Compound  Space group  Functional  Spectral reflectance R(λ) at 450 nm [%]  Spectral reflectance R(λ) at 550 nm [%]  Spectral reflectance R(λ) at 633 nm [%]  Spectral reflectance R(λ) at 650 nm [%]
CaFeRhC2  I-4m2  r²SCAN  39  43  43  43
Rh4Ir2Pt3  C2/m  r²SCAN  76  79  80  80
ScHfNiIr  F-43m, cubic  r²SCAN  34  36  44  45
L12 NbZn3  Pm-3m, cubic  r²SCAN  40  36  37  39
LaCoRuB2  I-4m2, tetragonal  r²SCAN  37  47  48  49
MgAgSn  I4/mmm, tetragonal  r²SCAN  81  85  87  87
Y3PdCu2  P4/mmm, tetragonal  r²SCAN  30  43  53  57
Zr2Fe2Rh2GaAl  P-4m2  r²SCAN  48  45  43  43
Sc4NiGe3  Pmm2, orthorhombic  r²SCAN  43  42  47  47
LaRhPdSnAs  P4/nmm, tetragonal  r²SCAN  38  43  49  50
NiCu3  P-6m2, hexagonal  r²SCAN  60  66  68  69
Nb4InC2N  P-6m2, hexagonal  r²SCAN  50  50  51  52
Hf2ZrP  Cmcm, orthorhombic  r²SCAN  46  52  54  55
Ag2Au4Zn9  P-3m1, trigonal  r²SCAN  71  70  74  74
Rb2HgPtBr6  Fm-3m  r2SCAN+rVV10  17  19  49  56
BaIn6  Cmcm, orthorhombic  r²SCAN  68  67  66  66
RhCu2Zn  I-4m2, tetragonal  r²SCAN  54  55  57  58
TiPdPt6  P4/mmm, tetragonal  r²SCAN  72  71  72  71
antiperovskite Yb3SnO  Pm-3m, cubic  r²SCAN  42  38  38  39
Rh2ZnSn  P4/mmm  r²SCAN  48  46  51  52
palladium antimonide (PdSb)  P21/m, monoclinic  r²SCAN  62  68  70  71
La2MgPd3Ga4  P-4m2, tetragonal  r²SCAN  50  54  60  61
Ta14WMo  P4/mmm, tetragonal  r²SCAN  45  42  46  48
Ti2VMo5  I4/mmm, tetragonal  r²SCAN  59  61  61  61